Simulation summary

MgAuCuSn (F-43m) (on the lattice of MgNiCuSn) was studied in HSE03 (remark: without LO-TO splitting), where its maximum zone-center phonon frequency (no LO-TO splitting) equals 283 cm^-1.
Within DFT-HSE06, CuGaW2O6 (R3) (-0.8% biaxial strain in the (0001) plane) is found to have a volume per atom of 10.4 Å3/atom.
Ag2ZnSiS4 (I-42m) was studied in PET-OMat-S (machine-learned potential), where its Voigt–Reuss–Hill shear modulus equals 23.47 GPa, its Young's modulus E in the Hill approximation equals 62.44 GPa, its C11 equals 77.32 GPa, its C12 equals 50.33 GPa, its C13 equals 51.17 GPa and its C33 equals 94.75 GPa.
K2BaSnI6 (R3) (+0.8% uniaxial strain along [11-20]) was studied in DFT-PBEsol, where its calculated bandgap equals 2.85 eV.
Within DFT-r2SCAN, YHgO6I (P312) is found to have a formation enthalpy of -1.32 eV per atom.
Within DFT-r2SCAN, magnesium selenide (R3m) (-1.6% uniaxial strain along [1-100]) is found to have a calculated minimum direct band gap of 3.348 eV. Experiment gives unstrained MgSe (zinc blende, F-43m) a band gap of 4.05 eV (300 K).
Within MACE-MPA-0+D3(BJ) (machine-learned potential), LiNbOsGe (F-43m) is found to have a formation enthalpy of -0.39 eV per atom.
Within HSE06@PBE, elpasolite Cs2NaYBr6 (Fm-3m) is found to have a calculated bandgap of 5.62 eV.
Within DFT-HSE06, Zr4RhCu (Cmmm) is found to have a bulk modulus B0 of 130 GPa.
BaMg2As2 (Fddd) was studied in DFT-r2SCAN, where its crystal density equals 4.072 g/cm^3, its average nearest-neighbour interatomic distance equals 2.748 Å, its cell parameter a equals 8.700 Å, its lattice constant b equals 11.04 Å, its c-axis lattice parameter equals 11.40 Å and its minimum pair distance r_min around Mg sites equals 2.613 Å.
Within DFT-PBEsol, zinc diarsenide (I4_122) is found to have a calculated bandgap of 0.28 eV. When ZnAs2 (P21/c) is measured, the band gap is 0.9 eV (298 K).
Within DFT-PBEsol, Pb2GeSe2Te (P3m1) (on the lattice of Pb2SnSe2Te) is found to have a calculated bandgap of 0.57 eV.